First-principles data

- ordered Hf0.5Zr0.5O2 (Pc), vacancy–La defect pair (V_{O}–La_{Zr}), at an O site coordinated by 1 Hf and 2 Zr (mean distance 2.11 Å), magnetic moment 1 μB in charge state -2 and 0 μB in charge state -3: DD-r²SCAN (remark: one charge is never the lowest (negative U)) mass-weighted atomic displacement between the relaxed -2 and -3 charge states 2.73 amu^½ Å, largest atomic displacement between the -2 and -3 charge states 0.18 Å
- tetragonal germanium dioxide, Ir dopant on a Ge site (Ir_{Ge}), total magnetic moment 1 μB for q = 0 and 0 μB for q = -1: DD-r²SCAN mass-weighted atomic displacement between the relaxed 0 and -1 charge states 0.81 amu^½ Å, largest atomic displacement between the 0 and -1 charge states 0.06 Å
- gallium nitride (GaN), interstitial Ta atom (Ta_{i}), total magnetic moment 1 μB for q = +2 and 0 μB for q = +1, metastable configuration at q = +2: r2SCAN (remark: the same atoms are lower as another defect) mass-weighted atomic displacement between the relaxed +2 and +1 charge states 6.25 amu^½ Å, largest atomic displacement between the +2 and +1 charge states 0.42 Å
- 4H-silicon carbide, P–As defect pair (P_{C}–As_{Si}), at the hexagonal C site and the quasi-cubic Si site, total magnetic moment 0 μB (charge +2) and 1 μB (charge +1), metastable state of charge +2: r2SCAN (remark: the same atoms are lower as another defect; one charge is never the lowest (negative U); the pair isn't bound at some charges) mass-weighted atomic displacement between the relaxed +2 and +1 charge states 2.18 amu^½ Å, largest atomic displacement between the +2 and +1 charge states 0.22 Å
- diamond cubic Si (Fd-3m), Al on Si's site next to Te on Si's site, net spin 0 μB at charge +1 and 1 μB at charge 0: r2SCAN (remark: depends on the cell's size) mass-weighted atomic displacement between the relaxed +1 and 0 charge states 0.77 amu^½ Å, largest atomic displacement between the +1 and 0 charge states 0.05 Å
- IGZO (InGaZnO4) (P2/m), vacancy–W defect pair (V_{Zn}–W_{In}), ordered cation arrangement, at the In site with 6 O nearest neighbours, mean distance 2.19 Å, net magnetization 1 μB in charge state +2 and 0 μB in charge state +1: DD-r²SCAN mass-weighted atomic displacement between the relaxed +2 and +1 charge states 4.60 amu^½ Å, largest atomic displacement between the +2 and +1 charge states 0.33 Å
- A-lanthanum oxide, Sb dopant on a La site (Sb_{La}), total magnetic moment 1 μB for q = +1 and 0 μB for q = 0: HSE06 (remark: one charge is never the lowest (negative U)) mass-weighted atomic displacement between the relaxed +1 and 0 charge states 2.74 amu^½ Å, largest atomic displacement between the +1 and 0 charge states 0.14 Å